Formula  Symmetry  System  Theory  Remark  ΔE_sub [eV]
Hf2Ge  I4/mcm  Si_Ge, substitution level 1/8  r2SCAN+rVV10  doubtful: it includes the strain energy of another functional's geometry  -0.2
K2ScRuO6  Fm-3m  Rb substituting for K, 1 in 8  r2SCAN  -  0.3
L21 FeCo2Ga  -  Ru_Fe, substitution level 1/8  PBEsol  -  1.1
LiSc2NbN4  Fmm2  P_N (next to 1 Li, 1 Nb and 4 Sc), substitution level 1/16  r2SCAN  -  3.7
TiV2Pt9  P4/mmm  Zr_V, substitution level 1/8  PBEsol  -  -2.1
InSbF6  C2/m  Pb substituting for In, 1 in 4  r2SCAN-L  doubtful: it includes the strain energy of another functional's geometry  1.6
beta′-MoO3  P21/c  Na substituting for Mo (6-fold site), 1 in 8  PBEsol  doubtful  11.7
TlInTiF6  Cm  Cl substituting for F (site 3 of 4), 1 in 24  SevenNet-l3i5 (machine-learned potential)  -  2.1
Mg2Pt  I4/mcm  Tl_Mg, substitution level 1/16  r2SCAN  -  0.9
TaWMo3  I4mm  Nb substituting for W, 1 in 5  r2SCAN  -  -0.3
LaIrPtGa2  Cmme  Co_Pt, substitution level 1/6  r2SCAN  -  2.2
InAl3AsSb3  Amm2  Ge substituting for Al (next to 1 As and 3 Sb), 1 in 12  HSE06  doubtful: it includes the strain energy of another functional's geometry  1.6
CsBeBr3  R3m  Cl_Br, substitution level 1/27  MACE-MPA-0+D3(BJ) (machine-learned potential)  -  -0.5
Ca2Rh4AlSi3  C222  Sb_Si (4-fold site), substitution level 1/9  MACE-MPA-0 (machine-learned potential)  -  0.5
ScCuGe  P31m  Sn substituting for Ge (next to 3 Cu and 6 Sc), 1 in 9  rMS-RPBEl  doubtful: it includes the strain energy of another functional's geometry  0.8
As4Se3  R-3m  Pb_As (3-fold site), substitution level 1/28  LDA  doubtful: it includes the strain energy of another functional's geometry  0.3
tialite (Al2TiO5)  -  Ni_Al, substitution level 1/12  r2SCAN+rVV10  -  6.5
In2Al4As3Sb3  P1  P_As (next to 3 Al and 1 In), substitution level 1/6  PBEsol  -  0.0
Sc2V2O7  C2/m  Mn substituting for Sc, 1 in 6  r2SCAN  -  4.3
A15 Nb3Au  -  Rh_Au, substitution level 1/8  PBEsol  -  -0.6
Zr3FeSi3  C2/m  Co_Fe, substitution level 1/6  PBEsol  -  -0.2
YTaGe  P4/nmm  Sb_Ge, substitution level 1/8  PET-MAD-S 1.6 (machine-learned potential)  -  0.1
Ir4Ni  R-3m  Cu_Ni, substitution level 1/7  r2SCAN  -  0.1
Zr2TiSn2Se10  P3m1  Sb_Sn (site 1 of 2), substitution level 1/6  PET-OMat-S+D3(BJ) (machine-learned potential)  -  0.7